DFT results

- amorphous InGaZnO4 of low density (4.75 g/cm³), O atom (bonded to 1 In, 1 Ga and 1 Zn; 2.82 Å from the defect) at an O vacancy holding one H (charge +1; as H on metal; the missing O was bonded to 2 In, 1 Ga and 1 Zn; nearest metals Ga at 2.0 Å, In at 2.0 Å, In at 2.5 Å, Zn at 2.8 Å and Zn at 3.5 Å): r2SCAN (remark: such values missed their lab check; a learned potential made the glass) ¹⁷O quadrupole coupling C_Q (eQV_zz/h) 5.49 MHz, quadrupolar asymmetry parameter ηQ 0.12
- Ta2Si (I4/mcm): PBEsol a-axis lattice constant 6.1338 angstrom, c 5.0426 angstrom [lab value: a = 6.157, c = 5.039 Å (Al2Cu type, tetragonal)]